Calculated properties

When Sr2CaScSe4 in P2/m is calculated with r²SCAN+rVV10, the μ0M is 0.010 T and the Fermi-level spin polarization is 10 %.

We ran r²SCAN+U on MnP4O12 in P2_1 and found that its mean Mn spin magnetic moment including the spin polarization it induces is 3 μ_B.

When Ni7Ge4 in P-6m2 is calculated with r²SCAN, the plasma frequency is 4.82 eV, the root mean square (RMS) electron velocity on the Fermi surface is 4.02 ×10⁵ m/s, the ρλ is 9.82 ×10⁻¹⁶ Ω m², the minimum plasma frequency is 3.39 eV, the ωp,max is 5.40 eV and the ρ × λ (best axis) is 8.15 ×10⁻¹⁶ Ω m².

We ran r²SCAN on Ca3Pt3Al in Cmcm and found that its Vzz(Al) is 4.86 ×10²¹ V/m², its ηQ(Al) is 0.34, its Al quadrupolar coupling magnitude is 17.2 MHz and its highest-frequency Al NQR line is 5.06 MHz.

When MgNi2Al in Fm-3m is calculated with r²SCAN, the plasma frequency is 6.92 eV, the root mean square (RMS) electron velocity on the Fermi surface is 6.59 ×10⁵ m/s and the ρλ is 6.99 ×10⁻¹⁶ Ω m².

When Li2MnVSe4 in P2/m is calculated with r²SCAN, the bulk resistivity times mean free path along the axis where the product is largest is 63.8 ×10⁻¹⁶ Ω m² and the transport spin polarization is 100 %.

When Fe4Pd4Pt in I4/mmm is calculated with r²SCAN, the PDOS(EF) of iron 3d orbitals per eV per atom of Fe is 1.07, the PDOS(EF) of palladium 4d orbitals per eV per atom of Pd is 0.29 and the PDOS(EF) of platinum 5d orbitals per eV per atom of Pt is 0.38.

We ran r²SCAN+rVV10 on C9H11NOS in P-1 and found that its energy above hull (E_hull) is 166 meV per atom, its E_coh per atom is 4.74 eV atom⁻¹ and its ρ is 1.41 g/cc.

We ran r²SCAN on MnNi7As2Te2 in I4/mmm and found that its magnetic moment per atom is 0.36 μB per atom.

When HfAgIn2 in P4/mmm is calculated with r²SCAN, the CIE L* is 80, the CIE a* is 2, the color parameter b* is 0.00 and the CIELAB chroma C* is 2.

When Na2YReN4 in I2_12_12_1 is calculated with r²SCAN, the average electron effective mass is 0.85 m0.

We ran r²SCAN on Sc6IrSe2 in P-62m and found that its DOS(EF) is 0.93 per eV per atom.